Calculated properties

HfZr2Nb2C2N3 (Imm2) by SCAN → calculated band gap 0.00 eV